Crystal & Theory & Remark & E$_{seg}$ relative to the most stable bulk Ru site (negative = bound) [eV] \\
\hline
N diffusion along the Σ7 (21-30)[0001] symmetric tilt grain boundary in hcp Ru & r2SCAN meta-GGA & this method missed its lab check & -1.74 \\